First-principles data

intermetallic AuZn₄ [I4/mmm, no. 139] | r2SCAN+SOC | volume 15.0 Å³/atom
Ag2CdSiSe4 [I-42m], +0.5% uniaxial strain along [001] | HSE | mean transverse strain -0.192 %